Cs2 I6 K3 Na1 (Cm) | r²SCAN | cell volume per atom: 46.9 Å³/atom
Al1 As6 Ga7 P2 (R3m), Ge-for-Ga substitution (site 6 of 7), site fraction 1/21 | r²SCAN | ΔE_sub: 1.82 eV
Al2 Ge1 Mg1 N4 (Pm), As-for-N substitution (next to 1 Al, 1 Ge and 2 Mg), site fraction 1/16 | LDA (remark: doubtful: it includes the strain energy of another functional's geometry) | ΔE_sub: 5.26 eV
Co1 Ga3 Ti2 (10-10) (P63/mmc), 4.3 Å thick layer | HISS | DOS near E_F (about ±0.2 eV): 0.382 states/eV per atom | electron spin polarization in an energy window around E_F: 11.51 % | largest local magnetic moment (spin contribution): 1.793 μB
Ca1 Sn1 Zn1 (110) (F-43m), 9.3 Å thick layer | HSE06 | CBM depth below vacuum: 3.37 eV
Ir1 Ni1 Sn4 (101) (P4/mmm), 3.6 Å thick layer | PBEsol | surface formation energy: 0.87 J/m2
Bi2 Ca1 Li2 Na2 (R-3m), Si-for-Bi substitution, site fraction 1/8 | LDA | calculated largest E_g near the Fermi energy: 0.437 eV | calculated energy gap between occupied and unoccupied states: 0.000 eV
N6 Sc3 Ta1 Ti2 (C2/m), neutral Sc-on-Ti antisite defect, 36-atom supercell, referenced to the pure elements | r²SCAN | defect formation enthalpy ΔH_f: -0.54 eV